We ran rev-vdW-DF2 on r2SCAN+rVV10 geometries on one CO2 molecule in SiO$_{2}$ glass (diffusion bottleneck of a single cell, in an Si8O8 ring, centered 2.31 Å from the closest atom of the guest-free glass, closest contact d(C–O) = 2.62 Å) (remark: not checked against measurements; a learned potential made the glass) and found that its permeation energy barrier ΔE$_{perm}$ (top of the easiest pathway through the glass, with the free gas as zero) is 0.93 eV and its overall diffusion barrier along the optimal minimum-energy path (MEP) through the glass, referenced to the lowest-energy site is 1.23 eV.
When one HF molecule in non-crystalline SiOCN with 11 atom % H (represented by Si$_{40}$O$_{40}$N$_{18}$C$_{10}$H$_{14}$) (diffusion bottleneck in a single cell, its center 2.74 Å from the closest atom of the guest-free glass, closest contact d(H–O) = 2.33 Å) is calculated with r2SCAN on r2SCAN+rVV10 geometries (remark: not checked against measurements; the glass is a bond-switching model; for the intact gas, which may also react with the glass), the permeation energy barrier ΔE$_{perm}$ (top of the easiest pathway through the glass, with the free gas as zero) is -0.19 eV and the overall diffusion barrier along the optimal minimum-energy path (MEP) through the glass, referenced to the lowest-energy site is 0.33 eV.
When one H2 molecule in amorphous organosilicate dielectric (SiCOH) averaging 0.67 methyl groups per silicon atom (simulated as Si$_{27}$C$_{18}$O$_{45}$H$_{54}$) (bottleneck of one cell, d(center–nearest atom) = 1.9 Å in the unperturbed host, guest–host d$_{min}$ = 2.34 Å for H···H) is calculated with r2SCAN+rVV10 (remark: not checked against measurements; the glass is a bond-switching model), the permeation energy barrier ΔE$_{perm}$ (top of the easiest pathway through the glass, with the free gas as zero) is 0.03 eV, the overall diffusion barrier along the optimal minimum-energy path (MEP) through the glass, referenced to the lowest-energy site is 0.14 eV and the ΔE$_{ZPE}$ for the barrier to permeation is 0.07 eV.
When one He atom in hydrogenated a-SiCN containing 39 atom % H (Si$_{36}$N$_{22}$C$_{28}$H$_{54}$ supercell) (diffusion bottleneck in a single cell, its center 1.88 Å from the closest atom of the guest-free glass, closest contact d(He–H) = 2.17 Å) is calculated with PBE0-D3(BJ) on r2SCAN+rVV10 geometries (remark: not checked against measurements; the glass is a bond-switching model), the permeation energy barrier ΔE$_{perm}$ (top of the easiest pathway through the glass, with the free gas as zero) is 0.09 eV and the overall diffusion barrier along the optimal minimum-energy path (MEP) through the glass, referenced to the lowest-energy site is 0.13 eV.
When one Xe atom in organosilicate glass (SiCOH) with CH2 as a quarter of its bridges (modelled as Si32C16O48H32) (at one cell's bottleneck, in a ring of 10 Si, 3 C and 7 O atoms, centred 1.27 Å from the nearest atom of the undisturbed glass, closest contact Xe to H 2.57 Å) is calculated with r2SCAN on r2SCAN+rVV10 geometries (remark: not checked against measurements; the glass is a bond-switching model), the permeation energy barrier ΔE$_{perm}$ (top of the easiest pathway through the glass, with the free gas as zero) is 2.30 eV and the overall diffusion barrier along the optimal minimum-energy path (MEP) through the glass, referenced to the lowest-energy site is 2.40 eV.
We ran rev-vdW-DF2 on r2SCAN+rVV10 geometries on one N2 molecule in Si$_{44}$N$_{62}$H$_{26}$ supercell representing amorphous SiN:H with 20 at% H (at the critical doorway of a single cell, a ring made of 6 Si and 6 N, centred 1.07 Å from the nearest atom in the unperturbed glass structure, closest approach (N–H) of 2.14 Å) (remark: not checked against measurements; the glass is a bond-switching model; for the intact gas, which may also react with the glass) and found that its permeation energy barrier ΔE$_{perm}$ (top of the easiest pathway through the glass, with the free gas as zero) is 3.65 eV and its overall diffusion barrier along the optimal minimum-energy path (MEP) through the glass, referenced to the lowest-energy site is 4.01 eV.
When one N2 molecule in non-crystalline SiBCN with 8 atom % H (represented by Si$_{28}$B$_{24}$N$_{54}$C$_{8}$H$_{10}$) (bottleneck of one supercell, Si8B3N11 ring, centered 1.91 Å from the nearest atom of the pristine host, shortest guest–host distance 2.21 Å for N···H) is calculated with r2SCAN+rVV10 (remark: not checked against measurements; the glass is a bond-switching model; for the intact gas, which may also react with the glass), the permeation energy barrier ΔE$_{perm}$ (top of the easiest pathway through the glass, with the free gas as zero) is 1.18 eV and the ΔE$_{ZPE}$ for the barrier to permeation is 0.06 eV.
We ran r2SCAN on r2SCAN+rVV10 geometries on one triplet O2 molecule in amorphous SiO$_{2}$ with one OH group per six Si atoms (Si$_{36}$O$_{75}$H$_{6}$ model) (remark: not checked against measurements; the glass is a bond-switching model; the search can miss sites where the gas takes an electron or reacts) and found that its overall permeation barrier along the optimal minimum-energy path (MEP) through the glass, referenced to the isolated gas species (5-cell median) is 0.93 eV and its migration barrier from the lowest-energy site to the highest saddle point on the most favorable path through the glass, median across 5 simulation cells is 1.02 eV.
We ran PBE0-D3(BJ) on r2SCAN+rVV10 geometries on one H2 molecule in hydrogenated a-SiCN containing 21 atom % H (Si$_{46}$N$_{32}$C$_{26}$H$_{28}$ supercell) (bottleneck site of one cell, centred 1.34 Å from the nearest atom of the original gas-free glass, encircled by 6 Si, 4 C and 2 N ring atoms, nearest contact hydrogen to hydrogen at 1.66 Å) (remark: not checked against measurements; the glass is a bond-switching model; for the intact gas, which may also react with the glass) and found that its permeation energy barrier ΔE$_{perm}$ (top of the easiest pathway through the glass, with the free gas as zero) is 1.48 eV and its overall diffusion barrier along the optimal minimum-energy path (MEP) through the glass, referenced to the lowest-energy site is 1.68 eV.
When one CO molecule in H-free amorphous silicon oxycarbide with 9 at.% C (Si$_{42}$C$_{10}$O$_{64}$ model) (bottleneck of one simulation cell, ring of 12 Si + 1 C + 11 O, centred 2.84 Å from the closest atom of the pristine glass, closest contact C···O 2.85 Å) is calculated with r2SCAN+rVV10 (remark: not checked against measurements; the glass is a bond-switching model; for the intact gas, which may also react with the glass), the permeation energy barrier ΔE$_{perm}$ (top of the easiest pathway through the glass, with the free gas as zero) is -0.14 eV, the overall diffusion barrier along the optimal minimum-energy path (MEP) through the glass, referenced to the lowest-energy site is 0.18 eV and the ΔE$_{ZPE}$ for the barrier to permeation is 0.03 eV.
We ran PBE0-D3(BJ) on r2SCAN+rVV10 geometries on one Ne atom in a-C:H (36 at.% H, C$_{96}$H$_{54}$) (bottleneck of one simulation box, all-C ring of size 27, nearest atom of the unperturbed glass 1.46 Å from the center, minimum guest–host separation r(Ne···H) = 1.97 Å) (remark: not checked against measurements; the glass is a bond-switching model) and found that its permeation energy barrier ΔE$_{perm}$ (top of the easiest pathway through the glass, with the free gas as zero) is 0.89 eV and its overall diffusion barrier along the optimal minimum-energy path (MEP) through the glass, referenced to the lowest-energy site is 0.84 eV.
When one N2 molecule in amorphous Si2N2O (at one cell's bottleneck, in a ring of 6 Si, 5 N and 1 O atoms, centred 1.83 Å from the nearest atom of the undisturbed glass, closest contact N to N 2.33 Å) is calculated with PBE0-D3(BJ) on r2SCAN+rVV10 geometries (remark: not checked against measurements; a learned potential made the glass; for the intact gas, which may also react with the glass), the permeation energy barrier ΔE$_{perm}$ (top of the easiest pathway through the glass, with the free gas as zero) is 3.82 eV and the overall diffusion barrier along the optimal minimum-energy path (MEP) through the glass, referenced to the lowest-energy site is 3.08 eV.
We ran PBE0-D3(BJ) on r2SCAN+rVV10 geometries on one N2 molecule in hydrogenated amorphous Si network (H$_{12}$Si$_{108}$) in which 10% of the atoms are H (bottleneck of one simulation box, all-Si ring of size 11, nearest atom of the unperturbed glass 1.28 Å from the center, minimum guest–host separation r(N···H) = 2.22 Å) (remark: not checked against measurements; a learned potential made the glass; for the intact gas, which may also react with the glass; the gas is partly an ion, which semilocal DFT favours) and found that its permeation energy barrier ΔE$_{perm}$ (top of the easiest pathway through the glass, with the free gas as zero) is 2.43 eV and its overall diffusion barrier along the optimal minimum-energy path (MEP) through the glass, referenced to the lowest-energy site is 2.07 eV.